Calculated properties

LDA run on scheelite-type ScVO4 (I41/a), Pb substituting for V, 25% Pb (remark: doubtful) finished: cell spin magnetic moment = 0.000 Bohr magnetons, largest local spin magnetic moment μ_spin = 0.000 Bohr magnetons
PBEsol run on chalcopyrite zinc tin diphosphide (I-42d, #122), cobalt replacing zinc (CoZn), dopant: Co, 12.5% (remark: doubtful: the moment doesn't fit the electron count, so bands are partly filled on this k-mesh) finished: cell spin magnetic moment = 0.736 Bohr magnetons, largest local spin magnetic moment μ_spin = 0.428 Bohr magnetons